DFT results

crystal; space group; system; method; result
orthorhombic GaAl2As3 (gallium aluminum arsenide); Imm2, #44; at a pressure of 1 GPa; B3PW91; calculated smallest direct gap 2.678 eV
orthorhombic intermetallic NbCuZn; Cmcm, #63; -; DFT-LDA; formation energy 0.03 eV/atom
tetragonal intermetallic MgTiIrPt; I-4m2, #119; -; MACE-MPA-0 (machine-learned potential); bulk modulus 189 GPa
orthorhombic ordered Hf0.2Zr0.8; Immm, #71; (010) plane strained biaxially by +2%, remaining dimensions unchanged; HSE06 hybrid DFT; "density of states within about 0.2 eV of the Fermi level 0.608 states/eV per atom; energy relative to the unstrained cell 13.43 meV/atom; mean in-plane stress, positive in tension 4.453 GPa"